DFT results

Task: estimate the LDA result for the (100) B4 Nb3 surface (Immm) (7.8-Å-thick slab).
Answer: DOS near EF (about ±0.2 eV) 0.314 states/eV per atom

Task: estimate the r2SCAN result for the (100) Cl4 Sr1 surface (P-1) (15.3-Å-thick slab).
Answer: E_vac − E_CBM 4.79 eV

Task: estimate the HSE06 result for Sb substituting for Te (site 1 of 2) in Zn8S3Se3Te2 (P3m1) (1 in 6) (remark: doubtful: it includes the strain energy of another functional's geometry).
Answer: substitutional energy 1.63 eV

Q: What does HSE06 give for an antimony atom occupying a selenium lattice site (next to 1 As and 1 Se) in As2 Se5 (Fdd2) (1 in every 20 substituted)?
A: The theoretical HOMO-LUMO gap is 1.057 eV.

Q: What does r2SCAN give for P substituting for C in γ-MoC (P-6m2) (1 in 18)?
A: The DOS near EF (about ±0.4 eV) is 0.211 states/eV per atom.

Q: What does HISS give for GdNiAl (P-62m)?
A: The magnetic moment per atom is 2.46 μB/atom.

Q: What does HSE06 give for a neutral gallium-on-phosphorus antisite (site 1 of 3) in As3 Ga1 In5 P3 (Cm) (36-atom supercell)?
A: The theoretical maximum gap around the Fermi energy is 0.546 eV and the theoretical HOMO-LUMO gap is 0.000 eV.

Q: What does r2SCAN give for CsRb3Br4F4 (Amm2)?
A: The volume per atom is 27.9 Å³ per atom.

Task: estimate the BEEF-vdW result for a selenium atom occupying a polonium lattice site in Cu1 O6 Po1 Ra2 (Fm-3m) (1 in every 4 substituted).
Answer: DOS near EF (about ±0.4 eV) 0.571 states/eV per atom

Task: estimate the rVV10 result for a 2D slab of Mo1 S2 Te2 Zr1 (Cm) (1 monolayer).
Answer: E_f -0.65 eV atom⁻¹

Task: estimate the LDA result for Ba3 Ge1 O9 Si2 (R-3m).
Answer: volume per atom 11.8 Å³ per atom

Q: What does HSE06 give for a carbon atom occupying a nitrogen lattice site (site 2 of 3) in N3 W1 Y1 (Pm) (1 in every 21 substituted)?
A: The theoretical maximum gap around the Fermi energy is 1.541 eV, the theoretical HOMO-LUMO gap is 1.541 eV, the total magnetic moment per cell is 1 μ_B and the largest on-site spin moment is 0.366 μ_B.

Task: estimate the vdW-DF-C09 result for Hf2 S8 Sn1 V1 (P2/m).
Answer: magnetic moment per atom 0.08 μB/atom

Task: estimate the r2SCAN result for As1 N1 V2 (P63/mmc).
Answer: DOS near EF (about ±0.4 eV) 0.768 states/eV per atom

Q: What does HSE06 give for a neutral vacant molybdenum site (site 3 of 5) in Ge3 Mo12 Pt1 (Pmmm) (32-atom host supercell, chemical potentials taken from the elemental phases) (remark: doubtful: it includes the strain energy of another functional's geometry)?
A: The formation enthalpy is 3.11 eV.

Task: estimate the LAK result for a neutral copper-on-iridium antisite in Cu1 Ir1 O4 (I41md) (24-atom supercell).
Answer: DOS near EF (about ±0.4 eV) 0.615 states/eV per atom

Q: What does PBEsol give for Li2 Te3 U1 (C2/m)?
A: The lattice parameter along the a axis is 7.321 Å, the lattice parameter b is 12.68 Å, the unit cell dimension c is 7.291 Å, the theoretical density is 6.610 g/cm^3, the average nearest-neighbor distance is 2.961 Å and the conventional unit cell angle β is 109.5 degrees.

Task: estimate the optB88-vdW result for a neutral vacant niobium site in C3 Nb1 Ta2 (P-3m1) (48-atom host supercell, chemical potentials taken from the elemental phases) (remark: doubtful: it includes the strain energy of another functional's geometry).
Answer: formation enthalpy 4.23 eV

Q: What does HSE06 give for the (110) surface of HfPd2Ag (P4/mmm) (7.2 Å film)?
A: The work function φ is 4.37 eV.

Task: estimate the HSE06 result for a lead atom occupying an indium lattice site in a sheet of ordered In0.5Ga0.5Se0.5Te0.5 (1 in every 9 substituted).
Answer: theoretical maximum gap around the Fermi energy 0.622 eV and largest on-site spin moment 0.178 μ_B

Q: What does HSE06 give for the (110) Ga2 Rh3 V1 surface (P4/mmm) (6.0-Å-thick slab)?
A: The theoretical E_gap is 0.00 eV.

Q: What does mBEEF give for a 2D slab of I6 In1 Lu1 (C2) (2-layer) (remark: doubtful)?
A: The electron band mass is 0.94 m_0.

Task: estimate the LDA result for In3 Ir2 Rh1 Ti1 Zr2 (Amm2) (remark: doubtful: it includes the strain energy of another functional's geometry).
Answer: alloy formation enthalpy from the P-62m parent compounds Zr3Ir2RhIn3 and Ti3Ir2RhIn3 13.47 meV per atom

Task: estimate the HSE06 result for Co3 Ge1 Y2 (P63/mmc).
Answer: theoretical E_gap 0.00 eV

Task: estimate the PET-OMat-S (machine-learned potential) result for the (11-20) Al2 Co3 Ti2 surface (R3m) (6.9-Å-thick slab) (remark: doubtful: the cells may differ in a second way, such as a distortion that only some of them made, so their differences needn't come from the stated change).
Answer: specific surface energy 1.39 J/m^2

Q: What does MACE-MPA-0 (machine-learned potential) give for a neutral Ti vacancy (next to 1 Ge and 4 Si) in Ti2V2GeSi (P4mm) (24-atom cell, from the pure elements)?
A: The formation enthalpy is 3.54 eV.

Task: estimate the DD-RSH-CAM result for a neutral O vacancy (next to 3 Fe and 1 Zr) in Fe2ZrO5 (Cmcm) (48-atom cell) (remark: doubtful).
Answer: theoretical maximum gap around the Fermi energy 2.166 eV

Task: estimate the PBEsol result for the (110) Au2 Ir1 Mg3 surface (P4/mmm) (13.4-Å-thick slab).
Answer: work function φ 4.16 eV

Q: What does HISS give for the (101) Al5 Ni2 Ru1 Ti2 surface (P4/mmm) (5.7-Å-thick slab)?
A: The DOS near EF (about ±0.2 eV) is 0.368 states/eV per atom.

Q: What does HSE06 give for a neutral vacant arsenic site (site 2 of 7) in Al2 As7 Ga1 In4 (R3m) (42-atom host supercell, chemical potentials taken from the elemental phases) (remark: doubtful: it includes the strain energy of another functional's geometry)?
A: The formation enthalpy is 3.41 eV.

Task: estimate the r2SCAN result for the (110) surface of Fe4RhPd4 (I4/mmm) (11.2 Å film).
Answer: specific surface energy 2.08 J/m^2

Q: What does HSE06 give for an aluminum atom occupying a mercury lattice site (site 1 of 3) in ordered Cd0.625Hg0.375Te (Cm) (1 in every 6 substituted)?
A: The theoretical maximum gap around the Fermi energy is 0.673 eV and the theoretical HOMO-LUMO gap is 0.000 eV.